Calculated properties

- PtTa2Te6 (C2/m, monoclinic): PET-OMat-S (machine-learned potential) (remark: doubtful: it includes the strain energy of another functional's geometry) enthalpy of formation -0.32 eV/atom
- Sc8Te7Se5 (P1): LDA (remark: doubtful: it includes the strain energy of another functional's geometry) enthalpy of formation -1.41 eV/atom